Computed values

With r²SCAN on HSE06 geometries, we obtain for a Mg(Ge) center in Ge (at the measured lattice, charge -1, spin 1/2, about Cs symmetry, nucleus: Ge with 4 Ge at 2.45 Å, 3.88 Å from the atom with the most spin, mean of 2 alike) (remark: not fully relaxed; probably depends on the cell's size; sensitive to the k-mesh; the isotropic part lacks core polarization) an isotropic component of the germanium-73 hyperfine tensor of -3.38 MHz and a ⁷³Ge dipolar hyperfine constant T (A∥ = a_iso + 2T) of -2.04 MHz.
Calculations on substitutional vanadium on the silicon site in zinc-blende Si0.5Ge0.5 (space group F-43m, cubic) (an ordered alloy, charge -1, spin 1, about Td symmetry, nucleus: Ge with 4 Si at 2.39 to 2.40 Å, 6.06 Å from the atom with the most spin, mean of 12 alike) with HSE06 (remark: the isotropic part lacks core polarization) yield an isotropic component of the germanium-73 hyperfine tensor of 1.20 MHz and a ⁷³Ge dipolar hyperfine constant T (A∥ = a_iso + 2T) of 0.13 MHz.